Computed values

crystal, space group, case, theory, remark, result
MoRh3Al2, P4/mmm, "(110) surface, 4.0 Å film", r²SCAN+rVV10, -, work function 4.8 eV
PdHgRh2O6, Cmmm, "nitrogen-for-oxygen substitution (2-fold site), 1 out of 18", PBEsol, -, density of states within about 0.4 eV of the Fermi level 0.531 states/eV per atom
InSbSe, Cm, "two-dimensional structure, number of layers: 2", PET-OMat-S+D3(BJ) (machine-learned potential), -, cleavage energy 0.3 J/m²
Ni3In, Pm-3m, "Sn substituting for Ni, 1 in 24", PBEsol, -, mean distance from the doped site to its 12 nearest neighbours 2.695 Å; change in volume per atom 2.522 %
TaCrB4, P6/mmm, "(11-20) surface, 4.6 Å film", PBEsol, -, surface energy 3.0 J/m²
Pt2S3Se, P21/m, -, HSE06+D3, -, lattice constant a 8.073 Å; lattice constant b 3.574 Å; lattice constant c 8.157 Å; density 8.085 g/cm³; mean distance to the nearest neighbour 2.389 Å; β of the conventional cell 99.39 °
Zr5Ti4Ir4, I4/m, "(110) surface, 7.5 Å film", HSE12, doubtful: it includes the strain energy of another functional's geometry, surface energy 2.4 J/m²
Pu2O2S, P-3m1, -, PBEsol+SOC, "doubtful: the moment doesn't fit the electron count, so bands are partly filled on this k-mesh", "largest spin moment on one atom 4.549 μB; largest orbital moment on one atom, in size 2.122 μB"